Calculated properties

With DD-PBE0 on HSE06 geometries, we obtain for a defect pair of S incorporated on the O sublattice and Mg incorporated on the Hf sublattice in monoclinic HfO2 (charge -1, spin 1/2, on the O site with 3 Hf at a mean 2.08 Å, about C1 symmetry, nucleus: Hf with 6 O at 2.04 to 2.23 Å and 1 S at 2.75 Å, 2.75 Å from the atom with the most spin) (remark: this charge is never the stable one) a net spin on the atom (in its Voronoi cell) of 0.050 electrons.